amorphous La54Y24Al22 oxide by r²SCAN+rVV10 (remark: a learned potential made the glass) → electronic dielectric constant 3.92, static dielectric constant 21.1